Computed values

With r2SCAN, we obtain for Mg3Fe3SnGe2 (space group Pmmn) a bulk modulus B of 80 GPa.

Calculations on LuNiO2 (space group P63/mcm) with r2SCAN+U yield a bulk modulus B of 135 GPa.

Calculations on Ag3ZnFe3F14 (space group R-3m) with r2SCAN yield a bulk modulus B of 70 GPa.

Calculations on TaIrSi (space group Pnma, #62) with r2SCAN yield a bulk modulus B of 279 GPa.